Simulation summary

* intermetallic TiCoPtCu (Pmmm): r²SCAN-L DOS near E_F (about ±0.4 eV) 0.437 states/eV per atom
* Mg2Lu Laves phase: PET-OMAD-S (machine-learned potential) (remark: without LO-TO splitting) highest Γ-point phonon frequency 339 1/cm
* intermetallic CaAu2In (P63/mmc), (10-10) face, 4.1 Å film: DFT (PBEsol) γ_surf 1.07 J/m2
* intermetallic AuSnBi2 (Pmmn), (1 0 0) face, 7.8 Å film: r²SCAN+SOC work function φ 4.17 eV
* intermetallic Fe5Co6Al (Immm): DFT (PBEsol) compression modulus 210 GPa
* ordered GeS0.25Se0.75, tellurium incorporated on the selenium sublattice (site 1 of 2) in a sheet, 16.7% Te: WC electron affinity 3.42 eV
* ordered BaPbTa1.5Nb0.5O6 (I4mm): DFT (r2SCAN) DOS near E_F (about ±0.4 eV) 0.324 states/eV per atom, ΔH_mix relative to BaPbTa2O6 (P4/mmm) and BaPbNb2O6 (P4/mmm) -6.319 meV atom⁻¹
* intermetallic Sc3Pd2Al3Ga (P-6): hybrid DFT (HSE06) atomic volume 17.8 Å³/atom
* In7P4As3 (R3m), zinc incorporated on the indium sublattice (site 1 of 7), 1 in 21: r²SCAN+D3(BJ)-ATM calculated widest DOS gap near the Fermi level E_F 0.453 eV, calculated gap between the highest occupied and lowest unoccupied levels 0.000 eV
* CaMgAgGa (F-43m), Cd substituting for Ag, 1 in 8: DFT (r2SCAN) cell length a 6.986 Å, average distance from the dopant site to its 8 nearest neighbors 3.065 Å, relative change in mean atomic volume 0.645 %
* Sr2CaPt6PdB2 (P-1), neutral Pt vacancy, 36-atom cell, from the pure elements: DFT (PBEsol) defect formation enthalpy ΔH_f 2.43 eV
* ZrCo3Si2 (P6/mmm), Ge substituting for Si, 1 in 12: r²SCAN+SOC (remark: doubtful: it includes the strain energy of another functional's geometry) ΔE_sub 1.00 eV
* A15 Nb3Sn, molybdenum incorporated on the tin sublattice, 1 in 8: DFT (r2SCAN) DOS near E_F (about ±0.4 eV) 0.970 states/eV per atom
* SrMoNiP2 (I-4m2): PET-OMat-S (machine-learned potential) E_f -0.78 eV atom⁻¹
* MoReS3Se (P2/m), two-dimensional (2D) nanosheet, 3 layers: DFT (LDA) (remark: doubtful) work function φ 4.80 eV
* ordered Ba0.75Sr0.25 (Cmcm), (0 0 1) face, 10.3 Å film: hybrid DFT (HSE06) calculated E_g 0.00 eV